Calculated properties

crystal; space group; method; incompressibility [GPa]
monoclinic Ag2Bi2SeTe3; C2/m; MACE-MPA-0 (machine-learned potential); 34